Computed values

Q: What does r2SCAN ΔSCF on r2SCAN+rVV10 geometries give for a C atom (in C2H6Al; bonded to 3 H and Al; one of 2 alike) of reacted AlHMe2 (split into C2H6Al (on O) and H (on Si)) on amorphous SiO₂ surface with OH at an areal density of 4.1 nm⁻² (adsorbed at an areal density of 0.69/nm²) (remark: its lab check passed, but had no case like this; one small patch, and a learned potential made the glass; the surface is metastable, as it has a lower form; other products may be lower)?
A: The C 1s XPS peak position on a binding-energy scale zeroed at the adsorbate-free surface's vacuum level and calibrated with one measured line is 288.79 eV.